[GGA-PBEsol] quartz-type germanium(IV) oxide (remark: doubtful): mean nearest-neighbour (NN) spacing = 1.752 Å
[GGA-PBEsol] zinc-blende gallium(III) antimonide, ε = +2.25% along [111], all other strain components zero: mean nearest-neighbour (NN) spacing = 2.660 Å, minimum first-shell distance around Sb = 2.660 Å, longest Sb bond length in the first coordination shell = 2.683 Å
[GGA-PBEsol] ZnO (F-43m), +2% uniaxial strain along [001], other dimensions held: mean nearest-neighbour (NN) spacing = 1.984 Å, minimum first-shell distance around Zn = 1.984 Å, longest Zn bond length in the first coordination shell = 1.984 Å
[GGA-PBEsol] YNi2B2C (I4/mmm), -3% biaxial strain in the (001) plane, other dimensions held: mean nearest-neighbour (NN) spacing = 1.815 Å, minimum first-shell distance around C = 1.478 Å, longest C bond length in the first coordination shell = 1.478 Å
[GGA-PBEsol] ordered In0.25Al0.75P (P-43m), lattice parameters set to InAl3As4 values: mean nearest-neighbour (NN) spacing = 2.487 Å, ⟨d⟩ from the P site to its 4 NNs = 2.503 Å
[GGA-PBEsol] dialuminum trisulfide (Cc), lattice parameters set to Ga2S3 values (remark: doubtful): mean nearest-neighbour (NN) spacing = 2.226 Å, ⟨d⟩ from the Al site to its 4 NNs = 2.271 Å